Computed values

When P on Si's site next to interstitial N in 4H-SiC in P63mc (4H polytype, charge +1, spin 1/2, on the quasi-cubic site of Si, about C1 symmetry, nucleus: C with 1 N at 1.36 Å, 1 P at 1.73 Å and 1 Si at 1.82 Å, with the most spin) is calculated with r2SCAN on HSE06 geometries (remark: in a test radical the isotropic part was over 25% off the all-electron value), the A$_{iso}$(¹³C) is 122 MHz and the anisotropic ¹³C HFC A$_{aniso}$ (A∥ = A$_{iso}$ + 2A_aniso) is 68.0 MHz.